According to r2SCAN+rVV10, an Al6FeGe2(10-10) slab (P-62m, #189) (11.7 Å film) has a mean density of states in a window of roughly ±0.2 eV centred on E_F of 0.234 states/eV per atom.

According to r2SCAN, FeIrPt6 (I4/mmm, #139) has a mean density of states in a window of roughly ±0.2 eV centred on E_F of 0.674 states/eV per atom, a spin polarization near the Fermi level of 10.50 %, a VRH shear modulus G of 99.80 GPa, a Hill Young's modulus E_H of 266.3 GPa, a single-crystal elastic constant C11 of 375.4 GPa and a single-crystal elastic constant C12 of 233.3 GPa.

According to r2SCAN, a FeLaSi2(100) slab (Cmcm, #63) (6.2 Å film) has a mean density of states in a window of roughly ±0.2 eV centred on E_F of 0.470 states/eV per atom, a spin polarization near the Fermi level of -5.35 % and a maximum local spin moment of 2.529 Bohr magnetons.

According to PBEsol, a GaGe4Ni2Sc4(110) slab (C2/m, #12) (11.4 Å film) has a mean density of states in a window of roughly ±0.2 eV centred on E_F of 0.620 states/eV per atom.

According to HISS, an In2TaTi3(10-10) slab (P-3m1, #164) (12.1 Å film) has a mean density of states in a window of roughly ±0.2 eV centred on E_F of 0.567 states/eV per atom.

According to r2SCAN+rVV10, an omega-phase titanium(10-11) slab (15.9 Å film) has a mean density of states in a window of roughly ±0.2 eV centred on E_F of 1.126 states/eV per atom.

According to WC, a (100) film of Rh2Ge (about 11 Å thick, with Co for the outermost Rh) has a mean density of states in a window of roughly ±0.2 eV centred on E_F of 0.930 states/eV per atom, a spin polarization near the Fermi level of -28.11 % and a maximum local spin moment of 1.538 Bohr magnetons.

According to HSE06, the (010) surface of Ca2AlSi (Amm2) (15.5 Å film) has a mean density of states in a window of roughly ±0.2 eV centred on E_F of 0.303 states/eV per atom.

At the AM05 level, the (101) surface of HfTiSi (P4/nmm) (9.9 Å film) shows a mean density of states in a window of roughly ±0.2 eV centred on E_F of 1.182 states/eV per atom.

At the MS1 level, an Au4MgTi(110) slab (P4/mmm, #123) (9.6 Å film) shows a mean density of states in a window of roughly ±0.2 eV centred on E_F of 0.646 states/eV per atom.

According to PBEsol, a BFeSr(100) slab (P4/nmm, #129) (7.4 Å film) has a mean density of states in a window of roughly ±0.2 eV centred on E_F of 0.804 states/eV per atom, a spin polarization near the Fermi level of -36.91 % and a maximum local spin moment of 0.670 Bohr magnetons.

According to r2SCAN, the (110) surface of V5Se4 (I4/m) (6.5 Å film) (remark: doubtful) has a mean density of states in a window of roughly ±0.2 eV centred on E_F of 0.417 states/eV per atom, a spin polarization near the Fermi level of 62.08 % and a maximum local spin moment of 1.862 Bohr magnetons.